DFT results

Compound	Symmetry	Case	Theory	Substitution energy [eV]
zinc-blende ScN	#216	Cd substitutional on Sc (Cd_Sc), 1 in 16	r2SCAN	5.96
Ge1 Si7	#8	P substitutional on Ge (P_Ge), 1 in 4	PET-OMat-S (machine-learned potential)	0.04